Computed values

## WTiO5 (Pmc2_1, #26), neutral oxygen vacancy (VO) (site 5 of 5), 28-atom supercell
DFT-r2SCAN results
net spin magnetisation per cell: 2 Bohr magnetons
max. atomic spin moment ms: 0.582 Bohr magnetons

## SnPb2Br2I4 (P3m1, #156), neutral iodine vacancy (VI) (site 2 of 4), 36-atom supercell
DFT (LDA) results
net spin magnetisation per cell: 0.992 Bohr magnetons
max. atomic spin moment ms: 0.265 Bohr magnetons

## Bi2SnSb2Te7 (P-3m1, #164), neutral bismuth vacancy (VBi), 36-atom supercell
PBE+D3(BJ) results
remark: doubtful
net spin magnetisation per cell: 0.113 Bohr magnetons
max. atomic spin moment ms: 0.007 Bohr magnetons

## GaInO3 (P6_3/mmc, #194), phosphorus dopant on an oxygen site (PO) (3-fold site), 1 in every 18 substituted
PW91 results
net spin magnetisation per cell: 1 Bohr magnetons
max. atomic spin moment ms: 0.617 Bohr magnetons

## ordered In0.5Ga0.5S0.25Te0.75 (P3m1, #156), zinc dopant on an indium site (ZnIn) (next to 1 In and 3 Te), 1 in every 8 substituted
DFT-HSE06 results
remark: doubtful
net spin magnetisation per cell: 0.500 Bohr magnetons
max. atomic spin moment ms: 0.092 Bohr magnetons

## ordered Ga0.5Al0.5As (P3m1, #156), lead dopant on an aluminum site (PbAl) (site 3 of 3), 1 in every 12 substituted
DFT-PBE results
remark: doubtful: the moment doesn't fit the electron count, so bands are partly filled on this k-mesh
net spin magnetisation per cell: 0.528 Bohr magnetons
max. atomic spin moment ms: 0.077 Bohr magnetons

## Al8As7Bi (Pmm2, #25), neutral aluminum vacancy (VAl) (site 3 of 6), 32-atom supercell
DFT-PBE results
remark: doubtful
net spin magnetisation per cell: 0.187 Bohr magnetons
max. atomic spin moment ms: 0.024 Bohr magnetons

## ordered Ga0.5Al0.5N (P3m1, #156), carbon dopant on a nitrogen site (CN) (site 5 of 8), 12.5% C doping
DFT-PBEsol results
remark: doubtful
net spin magnetisation per cell: 0.210 Bohr magnetons
max. atomic spin moment ms: 0.093 Bohr magnetons

## SnTi3O8 (Immm, #71), nitrogen dopant on an oxygen site (NO) (site 1 of 3), 12.5% N doping
LDA+U results
net spin magnetisation per cell: 0.992 Bohr magnetons
max. atomic spin moment ms: 0.522 Bohr magnetons

## Sr2HfTiO6 (I4/m), Nb substituting for Hf, 1 in 4
DFT-PBEsol results
remark: doubtful
net spin magnetisation per cell: 0.260 Bohr magnetons
max. atomic spin moment ms: 0.052 Bohr magnetons

## Sn2KCl5 (I4/mcm, #140), indium dopant on a tin site (InSn), 25% In doping
DFT-PBE results
net spin magnetisation per cell: 1 Bohr magnetons
max. atomic spin moment ms: 0.261 Bohr magnetons

## ordered YIn0.5Ga0.5AlN3 (P1, #1), titanium dopant on an yttrium site (TiY) (site 1 of 2), 16.7% Ti doping
DFT (LDA) results
remark: doubtful
net spin magnetisation per cell: 0.439 Bohr magnetons
max. atomic spin moment ms: 0.302 Bohr magnetons

## SiC (I-4m2), B substituting for C, under +1% of biaxial strain in the (001) plane, 1 in 27
DFT-r2SCAN results
remark: doubtful: the moment doesn't fit the electron count, so bands are partly filled on this k-mesh
net spin magnetisation per cell: 0.784 Bohr magnetons
max. atomic spin moment ms: 0.143 Bohr magnetons

## BaSr3F8 (R-3m), Na substituting for Sr (site 2 of 2), 1 in 9
PBE+D3(BJ) results
net spin magnetisation per cell: 1 Bohr magnetons
max. atomic spin moment ms: 0.078 Bohr magnetons

## scheelite-type CaSeO4, neutral selenium vacancy (VSe), 24-atom supercell
PBE+D4 results
net spin magnetisation per cell: 2 Bohr magnetons
max. atomic spin moment ms: 0.460 Bohr magnetons

## ordered In0.25Ga0.75Te0.5Se0.5 (P3m1, #156), arsenic dopant on a selenium site (AsSe) (next to 3 Ga), 1 in every 8 substituted
r²SCAN+D3(BJ) results
remark: doubtful
net spin magnetisation per cell: 0.223 Bohr magnetons
max. atomic spin moment ms: 0.033 Bohr magnetons